First-principles data

crystal	symmetry	system	theory	result
AlBiSe	P2₁/m	-	r2SCAN+D3(BJ)	lattice parameter a 6.230 angstrom; b lattice parameter 3.981 angstrom; c-axis length 7.492 angstrom; density ρ 5.835 g/cc; average nearest-neighbor distance 2.539 angstrom; lattice angle β of the conventional cell 105.3 degrees
Al₃PSb₂	I4̄m2	at a pressure of 6 GPa	r²SCAN	relative change in volume ΔV/V0 -7.542 %